Simulation summary

amorphous InGaZnO₄ (quenching rate = 270 K/ps) with one O atom replaced by N, at an O site originally bonded to Ga at 1.88 Å, In at 2.08 Å, Zn at 2.28 Å, In at 2.36 Å by HSE06 (relaxed in HSE06) (remark: a learned potential made the glass; not checked against measurements, and a related check on crystals missed; the RPA puts such levels lower in energy; one site in one model; includes a lasting rearrangement of the glass) => (+/-) thermodynamic transition level below the conduction band edge 1.20 eV